Simulation summary

| Crystal | Symmetry | System | Theory | Remark | Result |
|---|---|---|---|---|---|
| Ca2MnSbO6 | P21/m | Fe substituting for Mn, 1 in 4 | r2SCAN | not the ground state | lattice parameter along the a axis 5.490 Å; b 7.637 Å; c-axis length 5.594 Å; average bond length at the dopant site (4 nearest neighbors) 1.993 Å; lattice volume change on a per-atom basis -0.226 % |
| Mg$_3$YPd$_4$ | No. 123 | - | r2SCAN | - | lattice parameter along the a axis 4.657 Å; c-axis length 6.378 Å |
| Pb3SSeTe | P21/m | - | HSE06 | - | lattice parameter along the a axis 8.791 Å; b 4.389 Å; c-axis length 11.07 Å; calculated density 6.712 g/cc; mean distance to the closest neighbouring atom 2.857 Å; conventional unit cell angle β 94.45 ° |
| MnFeIr$_2$Co$_2$Ga$_2$ | No. 115 | Ru$_{\mathrm{Fe}}$ center, 1 in 4 | PBEsol | - | lattice parameter along the a axis 4.151 Å; c-axis length 5.873 Å; average bond length at the dopant site (8 nearest neighbors) 2.561 Å; lattice volume change on a per-atom basis 0.966 % |